Q: What does r²SCAN give for B on C's site next to interstitial C in C (Fd-3m) (charge 0, C1 but nearly Cs symmetry, local vibrational mode: the highest of 2, mainly a stretch of C-C)?
A: The share of the mode's kinetic energy (on the defect's C) is 0.57, the share of the mode's kinetic energy (on a C 1.25 Å from the defect's C) is 0.37, the share of the mode's kinetic energy (on a C 1.35 Å from the defect's C) is 0.05 and the angle of the motion from a ⟨111⟩ direction (for the defect's C) is 21 degrees.

Task: estimate the r²SCAN result for B on a lattice site complexed with S on a lattice site in diamond-cubic germanium (Fd-3m) (at the measured lattice, charge +1, C3v symmetry, local vibrational mode: the 2nd highest of 2).
Answer: share of the mode's kinetic energy (on the defect's B) 0.80, share of the mode's kinetic energy (on a Ge 2.09 Å from the defect's B, the highest in share of 3 such) 0.04, share of the mode's kinetic energy (on a Ge 2.09 Å from the defect's B, the 2nd highest in share of 3 such) 0.03, share of the mode's kinetic energy (on a Ge 2.09 Å from the defect's B, the 3rd highest in share of 3 such) 0.03, share of the mode's kinetic energy (on the defect's S) 0.02 and angle of the motion from a ⟨111⟩ direction (for the defect's B) 0 degrees

Q: What does r²SCAN give for Ge on the La site complexed with an O interstitial in hexagonal lanthana (P-3m1) (charge -1, C1 but nearly Cs symmetry, local vibrational mode: the 4th highest of 5, mostly of atoms other than the defect's O) (remark: the structure may be metastable in r2SCAN; the structure changed as it relaxed)?
A: The share of the mode's kinetic energy (on an O 2.88 Å from the defect's O) is 0.66, the share of the mode's kinetic energy (on a Ge 1.74 Å from the defect's O) is 0.15, the share of the mode's kinetic energy (on an O 2.82 Å from the defect's O) is 0.07 and the share of the mode's kinetic energy (on an O 2.81 Å from the defect's O) is 0.02.

Q: What does r²SCAN give for C on the O site complexed with F on the O site in c-indium(III) oxide (charge -1, C1 symmetry, local vibrational mode: the highest of 3)?
A: The share of the mode's kinetic energy (on the defect's C) is 0.92 and the angle of the motion from a ⟨100⟩ direction (for the defect's C) is 23 degrees.

Task: estimate the r²SCAN result for B on Ga's site next to In on Ga's site in wurtzite GaN (P63mc) (charge 0, C1 symmetry, local vibrational mode: the 6th highest of 7 found about its light atoms, in a phonon gap) (remark: the defect has a further local mode, which wasn't calculated).
Answer: share of the mode's kinetic energy (on the defect's B) 0.24, share of the mode's kinetic energy (on an N 1.68 Å from the defect's B) 0.19, share of the mode's kinetic energy (on an N 1.64 Å from the defect's B) 0.17, share of the mode's kinetic energy (on an N 1.62 Å from the defect's B) 0.12, share of the mode's kinetic energy (on an N 1.69 Å from the defect's B) 0.09 and angle of the motion from the c axis (for the defect's B) 81 degrees

Q: What does r²SCAN give for Na on the Mg site complexed with H at an interstitial site in rock-salt magnesium oxide (charge 0, Cs symmetry, local vibrational mode: the 2nd highest of 3, a bend or wag of H across its bond to O)?
A: The share of the mode's kinetic energy (on the defect's H) is 0.94, the share of the mode's kinetic energy (on the defect's Na) is 0.03 and the angle of the motion from a ⟨111⟩ direction (for the defect's H) is 6 degrees.

Task: estimate the r²SCAN result for a P-on-In antisite complexed with a P-on-In antisite in zinc-blende indium phosphide (F-43m) (charge +2, Cs symmetry, local vibrational mode: the 5th highest of 12 found about its light atoms) (remark: the defect has a further local mode, which wasn't calculated; further local modes may be missing; may depend on the cell's size and k-points).
Answer: share of the mode's kinetic energy (on a P 2.28 Å from the defect's P, the lower in share of 2 such) 0.04 and angle of the motion from a ⟨110⟩ direction (for the defect's P with the longer distance to its nearest P) 0 degrees

Task: estimate the r²SCAN result for Zr on the Y site complexed with H at an interstitial site in cubic yttria (Ia-3) (charge -1, C1 symmetry, local vibrational mode: the 2nd highest of 3).
Answer: share of the mode's kinetic energy (on the defect's H) 0.97 and angle of the motion from a ⟨111⟩ direction (for the defect's H) 19 degrees

Q: What does r²SCAN give for interstitial N in 3C-SiC (F-43m) (3C polytype, charge 0, C2v symmetry, local vibrational mode: the 4th highest of 4, in a phonon gap)?
A: The share of the mode's kinetic energy (on a Si 1.69 Å from the defect's N, the higher in share of 2 such) is 0.14, the share of the mode's kinetic energy (on a Si 1.69 Å from the defect's N, the lower in share of 2 such) is 0.14, the share of the mode's kinetic energy (on the defect's N) is 0.14, the share of the mode's kinetic energy (on a C 1.39 Å from the defect's N) is 0.11, the share of the mode's kinetic energy (on a nearby C, the higher in share of 2 such) is 0.08 and the share of the mode's kinetic energy (on a nearby C, the lower in share of 2 such) is 0.07.

Task: estimate the r²SCAN result for P on the Se site in 2H-tungsten diselenide (P6_3/mmc) (2H polytype, at the measured lattice, charge -1, C3v symmetry, local vibrational mode: the 2nd highest of 2, 2-fold degenerate).
Answer: share of the mode's kinetic energy (on the defect's P) 0.88, share of the mode's kinetic energy (on a W 2.43 Å from the defect's P, the highest in share of 3 such) 0.04, share of the mode's kinetic energy (on a W 2.43 Å from the defect's P, the 2nd highest in share of 3 such) 0.03 and share of the mode's kinetic energy (on a W 2.43 Å from the defect's P, the 3rd highest in share of 3 such) 0.03